First-principles data

Q: What does r2SCAN give for BaClF5 in P21/m, #11?
A: The signed distance to the hull of all other phases (positive above) is 26 meV atom⁻¹.

Q: What does r2SCAN+rVV10 give for RhSiSe3Cl in P3m1, #156?
A: The mean atomic volume is 21.3 Å³ per atom.

Task: estimate the r2SCAN result for Mn2FeRu in P4/mmm.
Answer: calculated bandgap 0.00 eV

Task: estimate the r2SCAN result for the B2 ZnMn(210) surface in Pm-3m, #221.
Answer: surface formation energy 1.62 J/m^2

Task: estimate the r2SCAN result for Ge3SiO8 in Cmmm.
Answer: E_f -2.07 eV/atom

Q: What does HSE06 give for AlYO3 in Cmcm, #63?
A: The calculated bandgap is 4.58 eV.

Q: What does r2SCAN give for CuMn3 in Pm-3m, #221?
A: The D_calc is 6.89 g/cm3, the signed distance to the hull of all other phases (positive above) is 108 meV atom⁻¹, the cohesive energy per atom is 3.38 eV/atom and the DOS(E_F) is 0.63 per eV per atom.

Task: estimate the r2SCAN result for SnSc2Ge in C2/m, #12.
Answer: mean atomic volume 22.2 Å³ per atom

Task: estimate the r2SCAN result for TlFeO2 in P-62c.
Answer: mean atomic volume 20.2 Å³ per atom

Q: What does r2SCAN give for the FeCdO3(100) surface in Pnma, #62?
A: The E_vac − E_F is 6.17 eV.

Q: What does r2SCAN+rVV10 give for the ZnScPS(01-11) surface in P3m1, #156 (remark: may be polar)?
A: The surface formation energy is 0.85 J/m^2.

Q: What does r2SCAN+rVV10 give for Sr2NiSi in R3m (remark: the magnetic order is undecided)?
A: The largest local moment is 0.13 Bohr magnetons, the J_s is 0.02 T, the absolute spin polarisation at the Fermi level is 11 % and the FM stabilisation energy against the most favourable competing order is 1 meV per magnetic atom.

Q: What does r2SCAN+rVV10 give for Au2Se in Pn-3m, #224?
A: The net magnetization is 0.00 μB per atom.

Task: estimate the anisotropic Eliashberg theory in r2SCAN result for Ti4GeN3 in P63/mmc, #194.
Answer: T_c (anisotropic Eliashberg, r2SCAN) 3.9 K

Task: estimate the r2SCAN result for Th3Sc2Be3O12 in Ia-3d, #230.
Answer: mean atomic volume 11.7 Å³ per atom

Task: estimate the r2SCAN+rVV10 result for Ni2Sb2Se5 in C2/m, #12.
Answer: E_f -0.29 eV/atom

Task: estimate the r2SCAN result for U3Si in P63/mmc, #194.
Answer: net magnetization 0.00 μB per atom

Task: estimate the r2SCAN result for ZnMgS2 in I-42d, #122.
Answer: rigidity modulus 27 GPa and Young's modulus 71 GPa

Q: What does r2SCAN give for Mg3Sr2O5 in Pmmn, #59?
A: The calculated bandgap is 4.17 eV.

Q: What does r2SCAN+rVV10 give for MoWZrO7 in P21, #4?
A: The E_f is -2.69 eV/atom.

Task: estimate the r2SCAN result for Fe3RuAl4 in I4/mmm.
Answer: E_f -0.32 eV/atom

Task: estimate the r2SCAN+U+rVV10 result for FeBi2O5 in P21, #4.
Answer: mean atomic volume 13.2 Å³ per atom

Q: What does r2SCAN+U give for Fe8Ni3TeO18 in P3, #143?
A: The mean atomic volume is 10.2 Å³ per atom.

Task: estimate the r2SCAN result for Zn2SrAsP in Pnma, #62.
Answer: D_calc 5.15 g/cm3, signed distance to the hull of all other phases (positive above) 18 meV atom⁻¹ and cohesive energy per atom 3.01 eV/atom